Calculated properties

Q: What does CCSD(T)//ωB97X-D3(BJ) give for the gas-phase dissociative electron attachment e⁻ + ICN → CN⁻ + I (parent molecule: cyanogen iodide) (remark: not checked against measurements)?
A: The thermochemical threshold energy at 0 K is -0.60 eV.

Q: What does r2SCAN+rVV10 give for single K adatom on a free-standing pristine hexagonal SiO$_2$ bilayer (adatom at its adsorption site, supercell with 84 sheet atoms)?
A: The highest filled level relative to the vacuum (on the atom's side) is -2.12 eV and the lowest empty level relative to the vacuum (on the atom's side) is -1.97 eV.

Task: estimate the RPBE//rev-vdW-DF2 result for the reaction MoO2(NH2)Cl* + H* → MoO2(NH2)* + HCl* on Mo/N-terminated β-Mo2N(001) (remark: probably too high; only an estimate, as no saddle converged; the top lies below the separated reactants or products).
Answer: activation barrier from the separately adsorbed reactants 2.22 eV

Task: estimate the transition-state theory on optB88-vdW//r2SCAN+rVV10 result for Si2H6 adsorbed on (2×1)-reconstructed Si$_{0.5}$Ge$_{0.5}$(100) with each dimer atom capped by one H (slab cell with a surface area of 1.22 nm²) (remark: not checked against measurements; one random arrangement of the alloy).
Answer: log10 of the rate constant of molecular desorption in s⁻¹ (150 °C) 11.3, log10 of the rate constant of molecular desorption in s⁻¹ (250 °C) 12.2, log10 of the rate constant of molecular desorption in s⁻¹ (350 °C) 12.7 and log10 of the rate constant of molecular desorption in s⁻¹ (450 °C) 13.0

Task: estimate the transition-state theory on r2SCAN+rVV10 result for the reaction Al-O + H2 → Al-H + H-O of one molecule with one Al-O bond in amorphous phase of Al$_2$O$_3$ (one representative bond, d(Al–O) = 1.79 Å, forming ∠Al–O–Al = 121° and 129°, attacked Al bound to 5 O, leaving O to 3 Al) (remark: not checked against measurements; a learned potential made the glass; includes the molecule's move from another atom, where it may react more easily; rough, as the saddle's unstable mode wasn't resolved; the attacked bond doesn't fully break; a higher saddle may lie on the way; no tunnelling or back reaction).
Answer: log10 of the prefactor in s⁻¹ (including the zero-point term, 25 °C) 12.4, log10 of the prefactor in s⁻¹ (including the zero-point term, 400 °C) 12.6 and log10 of the prefactor in s⁻¹ (including the zero-point term, 900 °C) 12.6

Task: estimate the LAK on r2SCAN geometries result for a Ga atom (bonded to 6 O; 2.55 Å from the defect) at interstitial H (charge -1; as a hydroxyl; nearest metals Ga at 2.3 Å, Ga at 2.5 Å, In at 2.7 Å, Ga at 2.9 Å and In at 3.1 Å) in indium gallium oxide (amorphous, 1 In per 2 Ga) (remark: such values missed their lab check; a learned potential made the glass; metals trap two of the electrons, and in HSE06 such forms are almost never as stable as charge +1).
Answer: quadrupole coupling C_Q of ⁷¹Ga 27.5 MHz

Task: estimate the r2SCAN + T-matrix and Boltzmann transport result for the point defect $\mathrm{C_{Hf}}$ in m-hafnia (C relaxed into a vacancy–C_i-like complex with q = -4, phonon–electron scattering omitted, directional avg.) (remark: this method missed its lab check on dopants that give free carriers; the defect's scattering is probably a little low; the host's anharmonic force constants fit less well than usual).
Answer: lattice thermal conductivity at 300 K (1e17 defects/cm³) 13.0 W/(m K), lattice thermal conductivity at 300 K (1e18 defects/cm³) 12.9 W/(m K), lattice thermal conductivity at 300 K (1e19 defects/cm³) 12.2 W/(m K), lattice thermal conductivity at 300 K (1e20 defects/cm³) 8.47 W/(m K) and lattice thermal conductivity at 300 K (1e21 defects/cm³) 3.65 W/(m K)

Task: estimate the r2SCAN meta-GGA result for an In atom (neighbours O at 2.12, 2.18, 2.22, 2.25 and 2.30 Å; nearest metal Zn at 2.88 Å; 1.95 Å from the defect) with the most spin in its sphere at an O vacancy (charge +1; the missing O was bonded to 1 In and 2 Zn; nearest metals Zn at 1.8 Å, In at 2.0 Å, Zn at 2.3 Å, In at 3.1 Å and In at 3.6 Å) in indium zinc oxide (amorphous, 5 In per 1 Zn) (remark: not checked against measurements; a learned potential made the glass; it may ionize in a larger cell; this method's Ga and In couplings were 30 to 70% too small in two measured radicals; the isotropic part lacks core polarization; this form is never the stable one in HSE06).
Answer: isotropic ¹¹⁵In hyperfine coupling 2068 MHz, principal ¹¹⁵In hyperfine value (smallest in size) 1997 MHz, principal ¹¹⁵In hyperfine value (middle in size) 2002 MHz and principal ¹¹⁵In hyperfine value (largest in size) 2206 MHz